- Pt3Si2SnTi3 (Imm2): PET-OMat-S (machine-learned potential) lowest optical-branch frequency at the BZ center (negative for an imaginary mode) 95.81 1/cm, κl,avg (300 K) 15.46 W/(m K), mean κ_lat of the monoisotopic crystal at T = 300 K 15.76 W/(m K)
- CGe2PbSi2 (P3m1), +3% biaxial strain in the (11-20) plane: PET-OMat-S (machine-learned potential) (remark: without LO-TO splitting) highest Γ-point phonon frequency 659 1/cm
- Al4As3N (Amm2), +1.5% biaxial strain in the (001) plane, other dimensions held: r²SCAN strain-induced change in total energy 5.067 meV per atom, mean in-plane stress σ∥ (positive = tensile) 2.742 GPa
- F6LaRh (R-3): GGA-PBEsol (remark: doubtful) mass per unit volume 4.574 g/cm^3, length of lattice vector a 5.463 angstrom, unit-cell parameter c 14.99 angstrom
- Sc3SeTe2 (P-3m1): PET-OMat-S (machine-learned potential) average volume per atom 23.9 Å^3/atom
- Au4Cr (C2/m): GGA-PBEsol average volume per atom 16.5 Å^3/atom
- zinc-blende CSi, +2.25% shear strain between [110] and [001]: HSE theoretical E_gap 2.13 eV [measured: unstrained CSi (3C, F-43m): band gap = 2.2 eV (bulk)]
- In4BSb5 (R3m): PET-OMat-S (machine-learned potential) (remark: without LO-TO splitting) highest Γ-point phonon frequency 502 1/cm
- Cd2Rb2SnTe4 (C2/m): MS0 theoretical direct gap Eg,dir 1.317 eV
- MgInAlSe4 (I-4), +0.5% biaxial strain in the (110) plane: MVS theoretical E_gap 3.06 eV
- orthorhombic S2Si: PBEsol on HSE06 bands+SOC directionally averaged electron mobility at 300 K 80.47 cm²/Vs, Tr(μh)/3 at T = 300 K 26.58 cm²/Vs
- LaRuGe3 (I4mm): r2SCAN+rVV10 average volume per atom 19.8 Å^3/atom